First-principles data

crystal & symmetry & system & theory & remark & result \\
\hline
Cu2Ga2Te3S & C2, No. 5 & H_i & HSE & - & trap level E_t − E_v (+1/−1) 0.75 eV; trap depth E_c − E_t (+1/−1) 0.73 eV \\
dibismuth trimolybdenum dodecaoxide (Bi2Mo3O12) & P2_1/c, No. 14 & Mn_Mo, 4e site (0.26, 0.13, 0.8) & HSE & - & trap level E_t − E_v (−2/−3) 2.23 eV; trap depth E_c − E_t (−2/−3) 1.46 eV \\
Ca5Ga2Sb6 & Pbam, No. 55 & Va_Ga & r2SCAN+rVV10 with HSE06 band edges & - & trap level E_t − E_v (+1/0) 0.36 eV; trap depth E_c − E_t (+1/0) 0.01 eV \\
bixbyite yttrium sesquioxide & - & (Si_Y–Si_Y) defect complex & HSE & the host may rearrange around Si_Y–Si_Y(+4) & trap level E_t − E_v (+4/+3) 0.37 eV; trap depth E_c − E_t (+4/+3) 5.28 eV \\
kyawthuite (BiSbO4) & C2/c & O vacancy, site 8f at 0.1 0.09 0.96 & DD-RSH-CAM & further charges may be stable & trap level E_t − E_v (+2/0) 3.07 eV; trap depth E_c − E_t (+2/0) 1.99 eV; trap level E_t − E_v (0/−2) 4.27 eV; trap depth E_c − E_t (0/−2) 0.79 eV \\
Y4Ti3GeO14 & R-3m & F on O's site, site 18h at 0.14 0.86 0.69 & HSE & further charges may be stable & trap level E_t − E_v (+1/0) 3.74 eV; trap depth E_c − E_t (+1/0) 0.75 eV \\
Sc2Se2S & C2/m, No. 12 & N_S & r2SCAN with HSE06 band edges & - & trap level E_t − E_v (0/−1) 0.01 eV; trap depth E_c − E_t (0/−1) 1.52 eV \\
AgGaP2Se6 & P-31c, No. 163 & Va_Ga & r2SCAN+rVV10 with HSE06 band edges & further charges may be stable & trap level E_t − E_v (0/−1) 0.19 eV; trap depth E_c − E_t (0/−1) 1.17 eV \\
Rb3Tl2I5 & C2/m & interstitial Tl & DD-RSH-CAM & - & trap level E_t − E_v (+1/0) 3.16 eV; trap depth E_c − E_t (+1/0) 1.65 eV; trap level E_t − E_v (0/−1) 3.79 eV; trap depth E_c − E_t (0/−1) 1.02 eV \\
Mg2InSbN4 & Pmn2_1, No. 31 & W_Sb & r2SCAN with HSE06 band edges & - & trap level E_t − E_v (+1/0) 2.21 eV; trap depth E_c − E_t (+1/0) 0.03 eV \\
gallium orthovanadate (GaVO4) & C2/m, No. 12 & Si_V & HSE & - & trap level E_t − E_v (0/−1) 1.27 eV; trap depth E_c − E_t (0/−1) 2.44 eV \\
Mg2OSe & Pmmn, No. 59 & O_Se & HSE & further charges may be stable & trap level E_t − E_v (0/−2) 3.50 eV; trap depth E_c − E_t (0/−2) 0.07 eV \\
Ba3Sn2O7 & I4/mmm & interstitial Ba & r2SCAN with HSE06 band edges & further charges may be stable & trap level E_t − E_v (+2/+1) 3.47 eV; trap depth E_c − E_t (+2/+1) 0.07 eV; trap level E_t − E_v (+1/0) 3.52 eV; trap depth E_c − E_t (+1/0) 0.02 eV \\
Rb2Sb2Se3S & P1, No. 1 & Va_Se, Wyckoff position 1a (0.93, 0.46, 0.93) & HSE & further charges may be stable & trap level E_t − E_v (+2/+1) 0.67 eV; trap depth E_c − E_t (+2/+1) 1.47 eV; trap level E_t − E_v (+1/0) 0.90 eV; trap depth E_c − E_t (+1/0) 1.25 eV \\
Ag2ZnSiSe4 & I-4 & Ag vacancy, site 2c at 0 0.5 0.25 & HSE & - & trap level E_t − E_v (0/−1) 0.09 eV; trap depth E_c − E_t (0/−1) 1.88 eV \\
Sr2ScGaS5 & Cmc2_1, No. 36 & Zr_Sc & r2SCAN with HSE06 band edges & further charges may be stable & trap level E_t − E_v (+1/0) 2.27 eV; trap depth E_c − E_t (+1/0) 0.66 eV \\
MgP2 & P43212 & P vacancy, site 8b at 0.02 0.02 0.63 & HSE & - & trap level E_t − E_v (+1/0) 1.22 eV; trap depth E_c − E_t (+1/0) 0.94 eV; trap level E_t − E_v (0/−1) 1.23 eV; trap depth E_c − E_t (0/−1) 0.93 eV \\
NaBa3TaO6 & R-3c, No. 167 & K_Ba & HSE & - & trap level E_t − E_v (+1/−1) 0.79 eV; trap depth E_c − E_t (+1/−1) 4.13 eV \\
YBiSe3 & P2_1/m, No. 11 & Va_Se, 2e site (0.75, 0.25, -0.02) & DD-RSH-CAM & further charges may be stable & trap level E_t − E_v (+2/0) 0.93 eV; trap depth E_c − E_t (+2/0) 1.12 eV; trap level E_t − E_v (0/−2) 1.45 eV; trap depth E_c − E_t (0/−2) 0.60 eV \\
MgTe2O5 & Pbcn, No. 60 & Li_Mg & HSE & - & trap level E_t − E_v (0/−1) 0.05 eV; trap depth E_c − E_t (0/−1) 3.32 eV \\
monoclinic HfO2 & P21/c & Sc on Hf's site next to W on Hf's site & PBE0 & - & trap level E_t − E_v (+2/+1) 0.54 eV; trap level E_t − E_v (+1/0) 3.41 eV; trap level E_t − E_v (0/−1) 4.10 eV; trap level E_t − E_v (−1/−2) 5.50 eV \\
2H-tungsten(IV) selenide & P6_3/mmc, No. 194 & (Cl_Se–Mo_W) defect complex & r²SCAN & - & trap level E_t − E_v (+1/0) 0.83 eV \\
Zn2GaO2N & Cmc2_1, No. 36 & Va_N & DD-RSH-CAM & - & trap level E_t − E_v (+3/+1) 1.37 eV; trap depth E_c − E_t (+3/+1) 2.16 eV \\
La2TiO5 & Pnma & interstitial O & r2SCAN with HSE06 band edges & further charges may be stable & trap level E_t − E_v (0/−2) 1.94 eV; trap depth E_c − E_t (0/−2) 3.18 eV \\
Ge8Se7S & P-1 & F on Se's site, site 2i at 0.03 0.52 0.15 & HSE & - & trap level E_t − E_v (+1/−1) 0.92 eV; trap depth E_c − E_t (+1/−1) 0.50 eV \\
chalcopyrite zinc silicon diarsenide & I-42d, No. 122 & O_As & HSE & - & trap level E_t − E_v (+1/−1) 1.19 eV; trap depth E_c − E_t (+1/−1) 0.57 eV \\
Ra2In2O5 & Ima2 & interstitial In & HSE & - & trap level E_t − E_v (+3/+1) 1.66 eV; trap depth E_c − E_t (+3/+1) 0.23 eV \\
trizirconium tetranitride (Zr3N4) & Pnma, No. 62 & Pr_Zr, 4c site (0.23, 0.25, 0.85) & r2SCAN with HSE06 band edges & 4f levels left out & trap level E_t − E_v (0/−1) 0.00 eV; trap depth E_c − E_t (0/−1) 1.98 eV \\
AgBi2Se3Cl & P2_1/m, No. 11 & vanadium at the bismuth position, 2e site (0.53, 0.25, 0.34) & r2SCAN+rVV10 with HSE06 band edges & - & trap level E_t − E_v (+2/+1) 0.18 eV; trap depth E_c − E_t (+2/+1) 0.93 eV; trap level E_t − E_v (+1/0) 0.48 eV; trap depth E_c − E_t (+1/0) 0.62 eV; trap level E_t − E_v (0/−1) 0.71 eV; trap depth E_c − E_t (0/−1) 0.40 eV \\
ordered Hg0.5Zn0.5S & P-4m2, No. 115 & Li_Zn & DD-RSH-CAM & - & trap level E_t − E_v (+1/−1) 0.37 eV; trap depth E_c − E_t (+1/−1) 1.54 eV \\
theta-aluminum(III) oxide & C2/m, No. 12 & F_O & HSE & - & trap level E_t − E_v (+1/−1) 6.08 eV; trap depth E_c − E_t (+1/−1) 0.48 eV \\
KZr(HPO4)(PO4) & P2/c, No. 13 & Va_K, 2e site (0, 0.02, 0.25) & r2SCAN with HSE06 band edges & further charges may be stable & trap level E_t − E_v (0/−1) 1.75 eV; trap depth E_c − E_t (0/−1) 4.43 eV \\